[PET-MAD-S 1.6 (machine-learned potential)] V2PdN in P63/mmc, #194: G_Hill = 65.60 GPa, VRH Young's modulus = 179.2 GPa, C11 = 303.8 GPa, C12 = 131.3 GPa, C13 = 207.9 GPa, C33 = 357.8 GPa